Computed values

With DFT-LDA, we obtain for Mn2Co3Al in Cmmm a net magnetization of 1.3 μB/atom.
With r2SCAN meta-GGA, we obtain for orthorhombic CoTeBr in No. 59 a net magnetization of 0.0 μB/atom.
With r2SCAN meta-GGA, we obtain for rhombohedral IrCo$_7$ in No. 166 a net magnetization of 1.7 μB/atom.
Calculations on a (100) slab of tetragonal Sc$_4$Ru$_3$Co in No. 139 (film thickness 6.7 Å) with HSE06 hybrid DFT yield a net magnetization of 0.2 μB/atom.
Calculations on the (010) surface of KRuO3 in P21/c (8.2 Å film) with BEEF-vdW (remark: doubtful: the cells may be in different spin or electronic states, so their differences needn't come from the stated change) yield a net magnetization of 0.1 μB/atom.
With r2SCAN meta-GGA, we obtain for rhombohedral Co$_3$Zn in No. 166 a net magnetization of 1.3 μB/atom.
With HSE06 hybrid DFT, we obtain for a (100) slab of monoclinic Fe$_3$Pt$_2$Ni in No. 12 (film thickness 12.8 Å) a net magnetization of 1.9 μB/atom.
Calculations on rhombohedral Co$_3$PtCu$_3$ in No. 160 with AM05 yield a net magnetization of 0.7 μB/atom.
Calculations on YNpSb2 in P4/mmm with HISS yield a net magnetization of 1.0 μB/atom.
Calculations on a (101) slab of tetragonal Mn$_2$Pd$_3$ in No. 139 (film thickness 9.0 Å) with r2SCAN meta-GGA (remark: not the ground state) yield a net magnetization of 1.9 μB/atom.
Calculations on orthorhombic TiMo$_2$CrC$_4$ in No. 25 with DFT (PBEsol) yield a net magnetization of 0.1 μB/atom.
Calculations on the (11-20) surface of Co2AgAl4 in R3m (5.6 Å film) with WC yield a net magnetization of 0.3 μB/atom.
With HSE06 hybrid DFT, we obtain for a (110)-cut slab of Co$_3$Pt$_2$Al (~8 Å slab cut parallel to the {110} planes of the tetragonal parent structure) a net magnetization of 1.0 μB/atom.
Calculations on tetragonal U$_2$Ir$_2$Sn in No. 127 with r2SCAN meta-GGA yield a net magnetization of 0.8 μB/atom.
Calculations on Co5Ga in C2/m with HSE06 hybrid DFT yield a net magnetization of 1.5 μB/atom.
With r2SCAN meta-GGA, we obtain for a (11-20) film of PtNiO2 (about 7 Å thick (on the ordered crystal's own axes), with Cr for the outermost Ni) a net magnetization of 0.4 μB/atom.
Calculations on a (100) slab of orthorhombic Mn$_5$Ge in No. 65 (film thickness 3.7 Å) with DFT (PBEsol) (remark: doubtful) yield a net magnetization of 1.3 μB/atom.
Calculations on orthorhombic Y$_2$Co$_2$Ga in No. 65 with HSE06 hybrid DFT yield a net magnetization of 0.4 μB/atom.
With DFT (PBEsol), we obtain for triclinic TiVWFe$_5$Co$_4$ in No. 1 a net magnetization of 0.4 μB/atom.
Calculations on a (100) slab of tetragonal CoCu in No. 129 (film thickness 3.6 Å) with DFT (PBEsol) yield a net magnetization of 0.9 μB/atom.
Calculations on the (010) surface of SrFeO2Cl in C2/m (7.8 Å film) with DFT (PBEsol) (remark: not the ground state) yield a net magnetization of 0.8 μB/atom.
With DFT (PBEsol), we obtain for a (110) slab of monoclinic WIr$_3$Co$_2$ in No. 12 (film thickness 10.1 Å) a net magnetization of 0.4 μB/atom.
Calculations on trigonal Co$_4$PdNi in No. 156 with SOGGA yield a net magnetization of 1.3 μB/atom.
With optB86b-vdW, we obtain for ScMnGe in P4/nmm a net magnetization of 0.7 μB/atom.
Calculations on Cu9Co2Sb in P-3m1 with TM (remark: not the ground state) yield a net magnetization of 0.3 μB/atom.
With r2SCAN+rVV10, we obtain for the (10-10) surface of VFeSb in P63/mmc (11.3 Å film) a net magnetization of 1.0 μB/atom.
With vdW-DF-cx, we obtain for a (10$\bar{1}$0) slab of trigonal Ti$_3$IrCo$_2$ in No. 164 (film thickness 7.3 Å) a net magnetization of 0.0 μB/atom.
Calculations on FeRh4AuGa2 in P4/mmm with WC yield a net magnetization of 0.5 μB/atom.
With DFT (PBEsol), we obtain for Ce4TeSe3Cl4 in I4mm a net magnetization of 0.3 μB/atom.
With HSE06 hybrid DFT, we obtain for a (110) slab of tetragonal FeRh$_2$Al$_3$ in No. 123 (film thickness 8.3 Å) a net magnetization of 0.4 μB/atom.
With HSEsol, we obtain for rhombohedral NaCeSe$_2$ in No. 166 a net magnetization of 0.2 μB/atom.
Calculations on a (001) slab of tetragonal Ba$_2$VO$_4$ in No. 139 (film thickness 6.6 Å) with DFT (PBEsol) yield a net magnetization of 0.1 μB/atom.